HSE06 run on Se2 W1, atomically thin sheet finished: ionization potential = 5.55 eV